Formula	Symmetry	Functional	Result
CdY2Ag	P4/mmm	r2SCAN+SOC	formation energy per atom -0.38 eV atom⁻¹
Na3CuAgAuC6	Cm	GGA-PBEsol	average electron effective mass 0.31 mₑ
Na2TlSbSe4	I-42m	PET-OMat-S (machine-learned potential)	formation energy per atom -0.59 eV atom⁻¹
CuRh	#38	SevenNet-l3i5 (machine-learned potential)	wavenumber of the lowest-lying optical phonon at the Brillouin zone centre (negative if imaginary) 92.41 cm-1